RPBE-D3//r2SCAN+rVV10 run on OH/Si(100)-(2×1)-H (one H bonded to each dimer atom), not dissociated, surface concentration 0.85E14 cm-2 (remark: not checked against measurements; a bond of the surface opens) finished: adsorption energy, defined as E(adsorbate/surface) − E(surface) − E(free adsorbate) = -2.42 eV